Calculations on CInIrLa2 (P4/mmm, no. 123) with r2SCAN meta-GGA yield a resistivity times mean free path along worst axis of 15.7 ×10⁻¹⁶ Ω m².
With r2SCAN meta-GGA, we obtain for CrFe3Sc2 (P6_3/mmc, no. 194) a resistivity times mean free path along worst axis of 20.3 ×10⁻¹⁶ Ω m² and a spin polarisation of current of 54 %.
With r2SCAN meta-GGA, we obtain for AuRhSn4 (Pbam, no. 55) a resistivity times mean free path along worst axis of 23.4 ×10⁻¹⁶ Ω m².
With r2SCAN meta-GGA, we obtain for AgAuGaMg2 (P2_1/m, no. 11) a resistivity times mean free path along worst axis of 21.5 ×10⁻¹⁶ Ω m².